Ni2B (space group I4/mcm) | DFT-PBEsol | N(E) within ~0.2 eV of E_F 0.625 states/eV per atom